Computed values

PtPd2NiSi4 (Pm, monoclinic), -1% biaxial strain in the (010) plane | DFT-PBEsol | mean atomic volume 13.9 Å3/atom
Y2Sc3InN6 (Cm, monoclinic) | DFT-PBEsol (remark: doubtful: it includes the strain energy of another functional's geometry) | formation enthalpy -1.65 eV atom⁻¹
ScGa2AlO6 (Cm) | DFT-r2SCAN (remark: doubtful) | hole conductivity effective mass (directional harmonic mean) 4.505 m₀
Sn2AlTaO6 (P4/mmm, tetragonal) | DFT (LDA) | hole conductivity effective mass (directional harmonic mean) 0.320 m₀
Al4As3PO16 (I-4, tetragonal), -3% uniaxial strain along [001] | DFT-PBE | mean atomic volume 16.6 Å3/atom
SnMgO2, sheet | PET-MAD-S 1.6 (machine-learned potential) (remark: without LO-TO splitting) | top zone-centre optical mode 625 cm⁻¹
WSSe, 2D slab | DFT-HSE06 | theoretical minimum direct band gap 2.174 eV
CoIr2 (P-3m1, trigonal), +3% biaxial strain in the (0001) plane | PET-OMat-S (machine-learned potential) | mean atomic volume 14.1 Å3/atom
Tl2SrPbI6 (C2/m, monoclinic) | DFT-PBEsol | effective mass of electrons 0.33 m₀
zinc-blende magnesium telluride | DFT-PBE | effective mass of electrons 0.17 m₀
GeSn2N4 (Pm) | PBE0@PBE | theoretical minimum direct band gap 1.946 eV
alpha-cristobalite-like CO2 (P41212) | DFT-r2SCAN | hole conductivity effective mass (directional harmonic mean) 1.402 m₀
PdCoOS (R3m, rhombohedral) | DFT-PBEsol | calculated density 7.019 g/cm³ | mean NN distance 2.023 Å | cell length a 3.024 Å | lattice constant c 19.12 Å | S-site bond length averaged over the 4 nearest neighbours 2.133 Å
Os2P3C (Pmn21), at 8 GPa | DFT-PBE | electronic DOS in a window of about ±0.4 eV centered on the Fermi energy 0.324 states/eV per atom
Ni2GeSi (Pmn2_1, orthorhombic), +2% biaxial strain in the (010) plane | PW91 | electronic DOS in a window of about ±0.2 eV centered on the Fermi energy 0.293 states/eV per atom
Cd2HgF6 (P-3m1), -3% biaxial strain in the (0001) plane | DFT-r2SCAN | theoretical minimum direct band gap 2.409 eV